Simulation summary

T-phase (P42/nmc) HfO<sub>2</sub> (112) film with 8 layers of metal ions and vacuum on both sides, reference cell for hkl: 3.6 × 3.6 × 5.2 Å, adsorbate loading per face: 1 HF per 36 Å² by r2SCAN+rVV10 (remark: not checked against measurements; it may have no barrier to the lower form; only metastable) → out-of-plane distance between metal-ion layers 1 and 2, numbered from each free surface and averaged over the two 1.654 angstrom, out-of-plane distance between metal-ion layers 2 and 3, numbered from each free surface and averaged over the two 1.864 angstrom, out-of-plane distance between metal-ion layers 3 and 4, numbered from each free surface and averaged over the two 1.816 angstrom, out-of-plane distance between metal-ion layers 4 and 5, numbered from each free surface and averaged over the two 1.787 angstrom
unsupported 6-cation-layer ZrO<sub>2</sub> (100) slab cleaved from the antipolar Pbca phase, each surface loses 1 O per 27 Å² cell and gains 2 F per O lost, hkl referred to a 10.1 × 5.3 × 5.1 Å cell by r2SCAN+rVV10 (remark: not checked against measurements) → out-of-plane distance between metal-ion layers 1 and 2, numbered from each free surface and averaged over the two 2.341 angstrom, out-of-plane distance between metal-ion layers 2 and 3, numbered from each free surface and averaged over the two 2.712 angstrom, out-of-plane distance between metal-ion layers 3 and 4, numbered from each free surface and averaged over the two 2.324 angstrom